Calculated properties

According to PET-OMat-S (machine-learned potential), Vac_{Se}^0 in Ga2FeSe4 [P-42m] (28 atoms per supercell, pure elements as reference) has a defect formation energy of 2.55 eV.